Formula, System, Functional, Remark, Result
a-HfO2 (6.7 OH/nm²), "reaction O-H* + Hf(MeCp)2Me2 → O-Hf(MeCp)2Me* + CH4 (Hf(MeCp)2Me2 = dimethylbis(methylcyclopentadienyl)hafnium) at a full inhibitor layer of acetylacetone (enol) (bound by Hacac + OH* → C5H7O2* + H2O; 3.3 per nm²), less one molecule per cell,, A = 1.19 nm², P = 10 Pa", transition-state theory on r2SCAN+rVV10, "not checked against measurements; a surface atom is drawn up, over an unknown barrier; one patch of a glass that a learned potential made; with estimated vibrations", Arrhenius activation energy for desorption of the gaseous product at 250 °C 0.01 eV; log10 of the pre-exponential factor for product desorption in s⁻¹ at 250 °C 12.9; base-10 logarithm of the product desorption rate constant in s⁻¹ at 250 °C 12.8
bare (100) face of TiN, "Mo(CO)6 adsorbed on a full inhibitor layer of hexafluoroacetylacetone (enol) (bound by Hhfac → C5HO2F6* + ½ H2; 2.8 per nm²), A = 1.78 nm², P = 10 Pa", transition-state theory on rev-vdW-DF2//r2SCAN+rVV10, not checked against measurements; its electronic state is in doubt; with estimated vibrations, "log₁₀ of the equilibrium fractional surface coverage of the undissociated molecule at 250 °C, reactions excluded -10.2"
a-SiO2 (4.1 OH/nm²), "reaction O-H* + Ru(EtCp)2 → O-Ru(EtCp)* + EtCpH (Ru(EtCp)2 = bis(ethylcyclopentadienyl)ruthenium) at a full inhibitor layer of benzoic acid (bound by PhCOOH + OH* → C7H5O2* + H2O; 3.4 per nm²), less one molecule per cell,, A = 1.45 nm² per cell", r2SCAN+rVV10, not checked against measurements; one patch of a glass that a learned potential made; the slab has a lower form, E_TS relative to the separated reactants 2.42 eV; E_a from the adsorbed state 3.67 eV; ΔE_rxn (separated reactants → adsorbed products) 1.78 eV; energy of the separated products relative to the separated reactants 2.42 eV
bare W(110) surface, "tris(methylcyclopentadienyl)yttrium adsorbed on a full inhibitor layer of (dimethylamino)trimethylsilane (bound by SiMe3(NMe2) → SiC5H14N* + ½ H2; 2.0 per nm²), A = 1.48 nm² per cell", optB88-vdW//r2SCAN+rVV10, not checked against measurements, "energy of molecular adsorption, with negative values meaning bound -0.99 eV"